Computed values

We ran DFT-PBEsol on the calcium manganese iridium oxide CaMnIrO$_{4}$ (P2/m, No. 10) (remark: doubtful: the cell and its end members may not have kept one structure) and found that its ΔH$_{mix}$ relative to Ca$_{2}$IrO$_{4}$ (Cmmm) and Mn$_{2}$IrO$_{4}$ (Cmmm) is -40.55 meV per atom.